DFT results

[SevenNet-0 (machine-learned potential)] tetragonal Cu1 Ru1 Zr4 (space group P4/mmm): shear modulus (Hill average) = 15.28 GPa, Young's modulus (Hill average) = 43.78 GPa, elastic constant C11 = 139.1 GPa, elastic constant C12 = 108.1 GPa, elastic constant C13 = 93.19 GPa, elastic constant C33 = 118.6 GPa